Computed values

r²SCAN+rVV10 run on EtCOOH adsorbed on amorphous SiO2 with 4.1 F per nm², coverage 0.69 per nm², intact (remark: one small patch, and a learned potential made the glass; the surface is metastable, as it has a lower form) finished: shortest H···O hydrogen-bond distance in O-H···O, adsorbate as donor = 2.08 angstrom, largest-magnitude change in C-O bond length on adsorption (signed) = -0.011 angstrom
r²SCAN+rVV10 run on phenol adsorbed on amorphous Al2O3 with 7.2 OH per nm², coverage 0.90 per nm², intact (remark: one small patch, and a learned potential made the glass; the surface is metastable, as it has a lower form) finished: shortest H···O hydrogen-bond distance in O-H···O, adsorbate as donor = 1.68 angstrom, largest-magnitude change in O-H bond length on adsorption (signed) = 0.039 angstrom
r²SCAN+rVV10 run on (3-aminopropyl)triethoxysilane adsorbed on TiN(111), with a full layer of O in the places of the next N, and H on one O in three, coverage 0.62 per nm², intact (remark: an idealized termination; at best metastable, as a reacted form is lower in r2SCAN+rVV10) finished: min. d(H···N), H-bond with surface O-H as the donor = 1.42 angstrom, largest-magnitude change in Si-O bond length on adsorption (signed) = 0.021 angstrom, largest-magnitude change in C-O bond length on adsorption (signed) = 0.019 angstrom, largest-magnitude change in Si-C bond length on adsorption (signed) = -0.012 angstrom